First-principles data

* bare monoclinic HfO2(001), surface Hf atom (bonded to 6 O, and to F of the adsorbate; 1.1 Å below the adsorbate-free surface's top heavy atom; Hf-O 1.92 to 2.62 Å, Hf-adsorbate F 2.31 Å) beside reacted hexafluorobutadiene (split into C4F4 (on Hf and O) and 2 × F (on Hf)), coverage 0.95 per nm²: HSE06 ΔSCF on r2SCAN+rVV10 geometries (remark: its lab check passed, but had no case like this; the surface is metastable, as it has a lower form; other products may be lower; less sure for a transition metal in a compound) binding energy offset of the hafnium 4f7/2 photoemission peak from the substrate's own peak 0.22 eV